First-principles data

Task: estimate the LDA result for MgN2Ti [R-3m].
Answer: computed minimum direct energy gap 1.377 eV

Task: estimate the N12-SX result for the La2O6SnSr(001) surface [P21/c] (slab thickness = 9.0 Å).
Answer: computed minimum direct energy gap 3.538 eV

Task: estimate the SCAN+rVV10 result for FeGa6Ni [Pmn21].
Answer: density of states within about 0.4 eV of the Fermi energy 0.319 states/eV per atom

Task: estimate the BEEF-vdW result for the (110) surface of PbHfO3 [C2/m] (14.9 Å film) (remark: doubtful: it includes the strain energy of another functional's geometry).
Answer: specific surface energy 0.61 J m-2

Q: What does r2SCAN give for a neutral Pd monovacancy (site 3 of 3) in AgCa6Pd5 [Cmmm] (relative to the pure elements, supercell of 36 atoms)?
A: The E_form is 1.24 eV.

Q: What does r2SCAN give for the In3LaSc2(101) surface [P4/mmm] (slab thickness = 10.3 Å)?
A: The density of states within about 0.2 eV of the Fermi energy is 0.746 states/eV per atom.

Task: estimate the GAM result for N replacing C in C2CsCu [P42/mmc] (1 of 16 replaced) (remark: doubtful).
Answer: net μ_spin per cell 0.926 μB

Q: What does LDA give for the (100) surface of In2Sn5 [Immm] (8.5 Å film) (remark: doubtful: it includes the strain energy of another functional's geometry)?
A: The specific surface energy is 0.50 J m-2.

Q: What does PBEsol give for Fe substituting for Ni in Pt5NiP [P4/mmm] (1 in 4) (remark: doubtful)?
A: The substitution energy E_sub is -0.80 eV.

Task: estimate the LDA result for Rh replacing Zr in rock-salt zirconium carbide (1 of 16 replaced).
Answer: density of states within about 0.4 eV of the Fermi energy 0.268 states/eV per atom

Q: What does vdW-DF2 give for the (001) surface of Zr6N2O [Pnnm] (4.9 Å film)?
A: The density of states within about 0.2 eV of the Fermi energy is 0.654 states/eV per atom.

Q: What does PBEsol give for the HgTe5Zn4(11-20) surface [R3m] (slab thickness = 8.7 Å)?
A: The ionization energy is 5.14 eV.